Simulation summary

r2SCAN+rVV10 with HSE06 band edges predicts that a N-on-Se substitution (N_Se) in YScSe3 (space group C2/m) (Wyckoff position 8j (0.24, 0.16, 0.25), chemical potential limit giving the lowest defect formation energy) has a formation energy with Fermi level at valence band top (charge 0) of 2.31 eV and a formation energy with Fermi level at valence band top (charge -1) of 2.32 eV. r²SCAN predicts that the (100) surface of Dy3InN (space group Pm-3m) (ending in DyIn over Dy2N and, on the other side, ending in Dy2N over DyIn) has a mean surface energy of 1.22 J/m² and a mean tensile surface stress averaged over directions of 1.7 N/m. r²SCAN predicts that the (10-11) surface plane of scandium monotelluride (ScTe) (space group P63/mmc) (Sc termination above Te and, on the other side, Te termination above Sc and Te) has a mean surface energy of 0.65 J/m² and a mean tensile surface stress averaged over directions of 0.7 N/m. r2SCAN+rVV10 with HSE06 band edges predicts that As on Al's site in In2AlAs3 (space group I-4m2) (in the growth that favours it most) has a formation energy with Fermi level in mid gap of 1.22 eV. r2SCAN+U gives a random mixed crystal of BixSc1−xFeO3 (x = 0.75) (space group R3c) an energy of formation of -1.8 eV per atom. r2SCAN+rVV10 with HSE06 band edges gives a Cs-site vacancy (V_Cs) in double perovskite Cs2NaErCl6 (at the allowed chemical potentials that minimize its formation energy) (remark: further charges may be stable) a formation energy with Fermi level at valence band top (charge +1) of 1.84 eV, a formation energy with Fermi level at valence band top (charge 0) of 1.79 eV and a formation energy with Fermi level at valence band top (charge -1) of 3.24 eV. r2SCAN+U gives the (10-1) surface plane of MnTiO4 (space group P21/c) (2 O termination above MnTi, from the bulk band edges) an electron affinity of 6.4 eV. r²SCAN predicts that the (110) surface plane of Eu3Ag2 (space group P4/mbm) (a half layer of Eu termination above Eu) has a moment within spheres of topmost atoms (Eu) of 7.04 μB. HSE gives a Nb-on-Zr substitution (Nb_Zr) in NaRhZrO4 (space group Imma) a transition level above valence band (+1/0) of 1.88 eV, a transition level below conduction band (+1/0) of 1.20 eV, a transition level above valence band (0/-1) of 2.29 eV and a transition level below conduction band (0/-1) of 0.79 eV. HSE gives a vacancy–W defect pair (V_Zn–W_In) in IGZO (InGaZnO4) (space group P2/m) (long-range-ordered alloy) (remark: W_In(+3) may not be converged; the host may rearrange around v_Zn(+1); a lower state of v_Zn(+1) may be missing) a binding energy (positive if they attract) (Fermi level at the valence band's top) of -0.85 eV. r2SCAN+rVV10 with HSE06 band edges predicts that V on Ti's site in TiSnO3 (space group P21/m) (remark: further charges may be stable) has a unpaired electrons (charge +1) of 0.00, a unpaired electrons (charge 0) of 1, a unpaired electrons (charge -1) of 2 and a unpaired electrons (charge -3) of 2. r²SCAN gives the (10-10) surface plane of RuNb3S6 (space group P6322) (a half layer of Nb2S4 termination above RuNb2S4) a tensile surface stress averaged over directions of 0.4 N/m.